Simulation summary

compound; space group; theory; bulk modulus [GPa]
InCuSrS3; Cmcm; GGA-PBEsol; 59
AlIn2La; P4/mmm; HSE12s; 58